- Pd₂AgSn₄ in No. 166, (101̄1) slab, 3.7 Å thick layer: r²SCAN+D3(BJ) workfunction 4.35 eV
- NbTaW₇ in No. 42: r2SCAN theoretical energy gap 0.00 eV